First-principles data

[r2SCAN] ZrCuSi in I4/mmm: Zr 4d partial density of states at the Fermi level per eV per Zr atom = 0.59, Cu 3d partial density of states at the Fermi level per eV per Cu atom = 0.10, Si 3p partial density of states at the Fermi level per eV per Si atom = 0.13
[r2SCAN] Li3CaZn8 in P3m1: Bader partial charge averaged over Li sites = 0.87 e, Bader partial charge averaged over Ca sites = 1.30 e, Bader partial charge averaged over Zn sites = -0.49 e
[r2SCAN] magnesium selenate (MgSeO4) in Cmcm: elastic constant C11 = 215 GPa, elastic constant C12 = 53.1 GPa, elastic constant C13 = 37.8 GPa, elastic constant C22 = 109 GPa, elastic constant C23 = 31.7 GPa, elastic constant C33 = 91.8 GPa
[r2SCAN] TaNb14Rh in P4/mmm: density of states at the Fermi level with spin-orbit coupling = 1.05 per eV per atom, cohesive energy including spin-orbit coupling = 6.45 eV atom⁻¹
[r2SCAN] BaAl2Sn2 in Pnma: distance between the nearest aluminum and tin atoms = 2.70 angstrom, distance between the nearest barium and tin atoms = 3.55 angstrom
[HSE06] RbCrS2 in R-3m: calculated E_g (direct) = 2.79 eV
[r2SCAN] Sr2Cu3AgP4 in P-4m2: ħω_p (intraband, unscreened) = 4.23 eV, minimum principal-axis bare plasma energy ħω_p,min = 2.36 eV, lowest bulk plasmon energy = 15.15 eV, solar energy absorption of an opaque layer = 51 %, T_vis of a 10 nm film = 62 %, width of the hyperbolic region = 0.20 eV
[r2SCAN] ZrRh4Zn2Si in P4/mmm: DOS at the Fermi level = 0.19 per eV per atom